Simulation summary

| formula | space group | case | method | remark | result |
|---|---|---|---|---|---|
| caesium silver antimony chloride double perovskite | Fm-3m, cubic | -1.5% biaxial strain in the (001) plane | DFT (PBEsol) | - | density 4.055 g/cc; mean nearest-neighbour distance 2.819 Å; smallest first-neighbour distance of chlorine 2.584 Å; maximum first-shell Cl–neighbour separation r_max 2.711 Å; relative change in the (001) interplanar spacing 1.341 % |
| HfZr2TiSe8 | I-42m | - | HSE06 hybrid DFT | doubtful: the step to a band edge, which was taken from another method's bands, may not hold here | calculated minimum direct energy gap 1.030 eV |